| formula | system | method | remark | Voronoi atomic spin population ρ [electrons] |
|---|---|---|---|---|
| α-quartz silica | C interstitial, charge +1, spin 1/2, about C1 symmetry, nucleus: Si with 3 O at 1.58 Å and 1 C at 1.97 Å, 2.69 Å from the atom with the most spin | PBEsol on HSE06 geometries | a lower, rearranged state exists | 0.092 |